Calculated properties

Calculations on a neutral missing Te atom (site 4 of 4) in a sheet of Ga6Te4SeS (60-atom host supercell) with HISS (remark: doubtful) yield an ionization potential (IP) of 6.02 eV.

Calculations on a freestanding sheet of TaMoS3Te (space group P2/m, monoclinic) (2 ML) with HSE06 yield an average DOS within approximately ±0.2 eV of the Fermi level of 0.348 states/eV per atom.